formula	system	theory	remark	shortest bond length Zr-O [Å]	longest bond length Zr-O [Å]	bond length Zr-F (to the adsorbate) [Å]
bare m-ZrO2(-111) surface	surface Zr atom (bonded to 6 O, and to F of the adsorbate; 1.4 Å below the adsorbate-free surface's top heavy atom) beside intact adsorbed hexafluoroacetylacetone (enol), adsorbed at a surface density of 0.75 × 10¹⁴ per cm²	r²SCAN+rVV10	at best metastable, as a reacted form is lower	2.05	2.15	2.47